First-principles data

compound & case & theory & remark & F 1s binding energy minus that of F bonded to C in gaseous CHF3 [eV] \\
\hline
clean m-HfO2(001) & F atom (bonded to C) of intact adsorbed CHF3, θ = 0.95 nm⁻² & PBEsol ΔSCF on r2SCAN+rVV10 geometries & not checked against measurements; the surface is metastable, as it has a lower form; a bond of the surface opens & 0.54 \\